First-principles data

With DFT (r2SCAN), we obtain for PtPdSi2 in Pmn21 (at 3 GPa) a longest center-to-vertex distance in the Pd coordination polyhedron of 2.903 angstrom and a volume change of -1.615 %.